First-principles data

We ran HSE06 on AsCd₂I [P3m1] and found that its computed Eg (direct) is 0.53 eV and its computed fundamental gap including spin–orbit effects is 0.42 eV.
When Li₂S [P6₃/mmc] is calculated with HSE06+D3, the computed Eg (direct) is 4.87 eV, the mass density is 1.78 g/cm^3 and the decomposition energy (negative if stable) is 184 meV per atom. In experiments on Li2S (Fm-3m), the density is 1.66 g/cm³ (given as specific gravity).
When Pd₂S₃ [Pmmn] is calculated with HSE06, the computed Eg (direct) is 0.94 eV.
When C₃Lu₄ [I4̄3d] is calculated with HSE06, the computed Eg (direct) is 1.15 eV.
When BiLiS₂ [I4₁/amd] is calculated with HSE06, the computed Eg (direct) is 1.21 eV.
When FeO₂Zn [Fdd2] is calculated with r²SCAN+U, the computed Eg (direct) is 0.59 eV.
We ran r²SCANh on GeN₄SnZn₂ [Pmn2₁] and found that its computed Eg (direct) is 1.80 eV and its mass density is 6.41 g/cm^3.
We ran HSE06 on BeI₁₂Zr₆ [R3̄] and found that its computed Eg (direct) is 1.45 eV.
When HfSe₄Sr₂ [Pbam] is calculated with HSE06, the computed Eg (direct) is 1.82 eV.
We ran HSE06 on Li₂PtS₂ [Immm] and found that its computed Eg (direct) is 2.61 eV.
We ran HSE06 on SSe₂ [C2] and found that its computed Eg (direct) is 2.56 eV.
When Cu₃O₃Y [Im3̄] is calculated with r²SCANh, the computed Eg (direct) is 2.34 eV, the mass density is 5.92 g/cm^3 and the decomposition energy (negative if stable) is 76 meV per atom.
We ran HSE06 on BaCs₂O₈PbV₂ [P2₁] and found that its computed Eg (direct) is 5.28 eV and its computed fundamental gap including spin–orbit effects is 4.92 eV.
We ran HSE06 on Cl₂Gd₂O₄TeY₂ [I4/mmm] and found that its computed Eg (direct) is 2.42 eV.
We ran HSE06 on Ac₂Ge₂O₇ [P2₁2₁2₁] and found that its computed Eg (direct) is 5.44 eV and its computed fundamental gap including spin–orbit effects is 5.35 eV.
When HgIn₂Se₂ [P3̄m1] is calculated with HSE06, the computed Eg (direct) is 1.07 eV and the computed fundamental gap including spin–orbit effects is 1.04 eV.
When BaN₄O₂SrW₂ [Pc] is calculated with r²SCANh, the computed Eg (direct) is 1.93 eV, the computed fundamental gap including spin–orbit effects is 1.90 eV, the mass density is 8.24 g/cm^3 and the decomposition energy (negative if stable) is 22 meV per atom.
We ran HSE06 on Mg2Hg2Te3I2 [P-3m1] and found that its computed Eg (direct) is 0.72 eV.
When Al₂MgS₅Sn [P3̄m1] is calculated with HSE06, the computed Eg (direct) is 1.87 eV and the computed fundamental gap including spin–orbit effects is 1.06 eV.
We ran r2SCAN on BaLu2S4 [Pnma] and found that its computed Eg (direct) is 2.03 eV.
When PdRb₂Te [Cmcm] is calculated with HSE06, the computed Eg (direct) is 1.82 eV, the computed fundamental gap including spin–orbit effects is 1.67 eV, the mass density is 4.72 g/cm^3 and the decomposition energy (negative if stable) is 14 meV per atom.
When O₄TaV [I4₁/a] is calculated with r²SCAN+U, the computed Eg (direct) is 1.10 eV.
We ran HSE06 on Al₄BaSnTe₈ [C2] and found that its computed Eg (direct) is 2.37 eV and its computed fundamental gap including spin–orbit effects is 1.92 eV.
When H₃KZn [Pnma] is calculated with HSE06, the computed Eg (direct) is 4.71 eV.